[r²SCAN] amorphous InGaZnO4 of low density (4.75 g/cm³), O atom (bonded to 1 In, 2 Ga and 1 Zn; to 2 Ga and 1 Zn without the defect; 3.69 Å from the defect) at an O vacancy holding one H (charge -1; as H on metal; the missing O was bonded to 1 Ga and 3 Zn; nearest metals Ga at 1.7 Å, Zn at 1.8 Å, Zn at 2.1 Å, Ga at 3.7 Å and In at 3.7 Å) (remark: such values missed their lab check; a learned potential made the glass; it may ionize in a larger cell; metals trap two of the electrons, and in HSE06 such forms are almost never as stable as charge +1): quadrupole coupling C_Q of ¹⁷O = -3.48 MHz, field-gradient asymmetry η = 0.78
[r²SCAN with semicore states] a-In–Ga–Zn–O with cation ratio In:Ga:Zn = 2:2:1, O atom (bonded to 2 In, 1 Ga and 1 Zn at 1.86 to 2.33 Å), quenched, defect-free, sample ID 2 (remark: such values missed their lab check; a learned potential made the glass): quadrupole coupling C_Q of ¹⁷O = -2.72 MHz
[HSE06 on r²SCAN geometries] amorphous ternary oxide containing indium and gallium in a mole ratio of 1 to 1, O atom (bonded to 1 In and 2 Ga; 2.81 Å from the defect) at an O vacancy holding one H (charge -1; as H on metal; the missing O was bonded to 2 In and 1 Ga; nearest metals In at 1.8 Å, In at 2.1 Å, Ga at 2.1 Å, In at 3.7 Å and Ga at 3.7 Å) (remark: such values missed their lab check; a learned potential made the glass; metals trap two of the electrons, and in HSE06 such forms are almost never as stable as charge +1): quadrupole coupling C_Q of ¹⁷O = 5.93 MHz
[HSE06 on r²SCAN geometries] a-In–Ga–Zn–O with cation ratio In:Ga:Zn = 5:1:3, O atom (bonded to 3 In; 3.26 Å from the defect) at an O vacancy holding one H (charge +1; as H on metal; the missing O was bonded to 2 In, 1 Ga and 1 Zn; nearest metals In at 2.0 Å, In at 2.2 Å, Zn at 2.5 Å, Ga at 2.8 Å and Zn at 3.6 Å) (remark: such values missed their lab check; a learned potential made the glass; the structure isn't a minimum in HSE06): quadrupole coupling C_Q of ¹⁷O = 6.10 MHz
[HSE06 on r²SCAN geometries] a-In–Ga–Zn–O with cation ratio In:Ga:Zn = 3:1:1, O atom (bonded to 2 In and 2 Zn; 2.59 Å from the defect) at an O vacancy holding one H (charge +1; as H on metal; the missing O was bonded to 2 In and 1 Zn; nearest metals In at 1.8 Å, Zn at 1.9 Å, In at 2.1 Å, In at 3.3 Å and Zn at 3.4 Å) (remark: such values missed their lab check; a learned potential made the glass; includes a lasting rearrangement of the glass; the sign means little, as η is near 1): quadrupole coupling C_Q of ¹⁷O = 2.47 MHz
[r²SCAN] a-In–Ga–Zn–O with cation ratio In:Ga:Zn = 1:3:6, O atom (bonded to 2 Ga and 1 Zn; to 3 Ga and 1 Zn without the defect; 3.55 Å from the defect) at an O vacancy (charge +2; the missing O was bonded to 1 Ga and 2 Zn; nearest metals Ga at 1.8 Å, Zn at 2.6 Å, Zn at 3.0 Å, Zn at 3.3 Å and Zn at 3.5 Å) (remark: such values missed their lab check; a learned potential made the glass; includes a lasting rearrangement of the glass): quadrupole coupling C_Q of ¹⁷O = 3.21 MHz, field-gradient asymmetry η = 0.18
[r²SCAN] a-In–Ga–Zn–O with cation ratio In:Ga:Zn = 2:1:1, O atom (bonded to 2 In, 1 Ga and 1 Zn at 1.86 to 2.50 Å), quenched, defect-free, sample ID 7 (remark: such values missed their lab check; a learned potential made the glass; the sign means little, as η is near 1): quadrupole coupling C_Q of ¹⁷O = -3.32 MHz, field-gradient asymmetry η = 0.95
[r²SCAN with semicore states] a-In–Ga–Zn–O with cation ratio In:Ga:Zn = 4:1:1, O atom (bonded to 1 In, 1 Ga and 2 Zn at 1.89 to 2.24 Å), quenched, defect-free, sample ID 4 (remark: such values missed their lab check; a learned potential made the glass; the sign means little, as η is near 1): quadrupole coupling C_Q of ¹⁷O = -2.02 MHz
[r²SCAN] a-In–Ga–Zn–O with cation ratio In:Ga:Zn = 4:2:3, O atom (bonded to 1 In, 2 Ga and 1 Zn at 1.86 to 2.42 Å), quenched, defect-free, sample ID 3 (remark: such values missed their lab check; a learned potential made the glass): quadrupole coupling C_Q of ¹⁷O = -1.51 MHz, field-gradient asymmetry η = 0.86
[HSE06 on r²SCAN geometries] a-In2O3, O atom (bonded to 4 In at 2.14 to 2.28 Å), quenched, defect-free, sample ID 1 (remark: such values missed their lab check; a learned potential made the glass): quadrupole coupling C_Q of ¹⁷O = -1.71 MHz
[LAK on r²SCAN geometries] a-In–Ga–Zn–O with cation ratio In:Ga:Zn = 1:1:4, O atom (bonded to 4 Zn; to 1 In and 3 Zn without the defect; 3.55 Å from the defect) at an O vacancy holding one H (charge +1; as H on metal; the missing O was bonded to 4 Zn; nearest metals Zn at 2.0 Å, Zn at 2.0 Å, Zn at 2.0 Å, Zn at 3.0 Å and Zn at 3.4 Å) (remark: such values missed their lab check; a learned potential made the glass): quadrupole coupling C_Q of ¹⁷O = -1.50 MHz
[HSE06 on r²SCAN geometries] a-In–Ga–Zn–O with cation ratio In:Ga:Zn = 1:2:1, O atom (bonded to 2 In, 1 Ga and 1 Zn; 3.15 Å from the defect) at an O vacancy holding one H (charge -1; as H on metal; the missing O was bonded to 1 In, 1 Ga and 1 Zn; nearest metals Ga at 1.7 Å, In at 2.1 Å, Zn at 2.5 Å, Ga at 2.9 Å and Ga at 3.1 Å) (remark: such values missed their lab check; a learned potential made the glass; it may ionize in a larger cell; metals trap two of the electrons, and in HSE06 such forms are almost never as stable as charge +1): quadrupole coupling C_Q of ¹⁷O = -2.29 MHz
[LAK on r²SCAN geometries] amorphous ternary oxide containing indium and gallium in a mole ratio of 1 to 2, O atom (bonded to 1 In and 2 Ga; 3.08 Å from the defect) at an O vacancy holding one H (charge -1; as H on metal; the missing O was bonded to 2 In and 2 Ga; nearest metals Ga at 1.9 Å, Ga at 2.4 Å, In at 2.5 Å, In at 2.6 Å and In at 2.7 Å) (remark: such values missed their lab check; a learned potential made the glass; metals trap two of the electrons, and in HSE06 such forms are almost never as stable as charge +1): quadrupole coupling C_Q of ¹⁷O = 4.02 MHz
[HSE06 on r²SCAN geometries] amorphous ternary oxide containing indium and zinc in a mole ratio of 2 to 1, O atom (bonded to 4 In at 2.06 to 2.23 Å), quenched, defect-free, sample ID 1 (remark: such values missed their lab check; a learned potential made the glass): quadrupole coupling C_Q of ¹⁷O = -2.44 MHz
[LAK on r²SCAN geometries] a-In–Ga–Zn–O with cation ratio In:Ga:Zn = 3:1:2, O atom (bonded to 4 In; 3.05 Å from the defect) at interstitial H (charge -1; as a hydroxyl; nearest metals In at 2.3 Å, In at 2.4 Å, In at 2.4 Å, In at 2.8 Å and In at 2.9 Å) (remark: such values missed their lab check; a learned potential made the glass; it may ionize in a larger cell; metals trap two of the electrons, and in HSE06 such forms are almost never as stable as charge +1): quadrupole coupling C_Q of ¹⁷O = 1.73 MHz
[r²SCAN] amorphous ternary oxide containing indium and gallium in a mole ratio of 1 to 5, O atom (bonded to 1 In and 2 Ga; 2.56 Å from the defect) at an O vacancy holding one H (charge +1; as H on metal; the missing O was bonded to 1 In and 3 Ga; nearest metals Ga at 2.0 Å, In at 2.3 Å, Ga at 2.4 Å, Ga at 2.9 Å and In at 3.6 Å) (remark: such values missed their lab check; a learned potential made the glass): quadrupole coupling C_Q of ¹⁷O = 5.17 MHz, field-gradient asymmetry η = 0.21
[r²SCAN] amorphous Ga2O3, O atom (bonded to 3 Ga at 1.83 to 1.98 Å) (the lower in coupling of 2 such), defect-free, quenched sample 1 (remark: such values missed their lab check; a learned potential made the glass): quadrupole coupling C_Q of ¹⁷O = 5.49 MHz, field-gradient asymmetry η = 0.24
[HSE06 on r²SCAN geometries] amorphous In-Zn oxide (In:Zn = 5:1), O atom (bonded to 2 In and 2 Zn; 3.62 Å from the defect) at interstitial H (charge +1; as a hydroxyl; nearest metals In at 2.4 Å, Zn at 2.5 Å, In at 2.6 Å, Zn at 2.9 Å and In at 3.2 Å) (remark: such values missed their lab check; a learned potential made the glass): quadrupole coupling C_Q of ¹⁷O = 1.25 MHz
[r²SCAN] amorphous Ga-Zn oxide (Ga:Zn = 2:1), O atom (bonded to 2 Ga and 1 Zn; 2.62 Å from the defect) at an O vacancy (charge 0; the missing O was bonded to 3 Ga; nearest metals Ga at 1.6 Å, Ga at 1.7 Å, Ga at 2.4 Å, Ga at 2.8 Å and Zn at 3.1 Å) (remark: such values missed their lab check; a learned potential made the glass; includes a lasting rearrangement of the glass): quadrupole coupling C_Q of ¹⁷O = 5.23 MHz, field-gradient asymmetry η = 0.32